Crystal	Functional	Shortest adsorbate-to-substrate N–Si bond distance [Å]	Shortest adsorbate-to-substrate N–Co bond distance [Å]	Longest C-H bond length in the adsorbate [Å]	Adsorbate C–N bond length [Å]
CH$_3$N surface species on a CoSi$_2$(111) slab with silicon termination	rev-vdW-DF2	1.70	1.87	1.11	1.43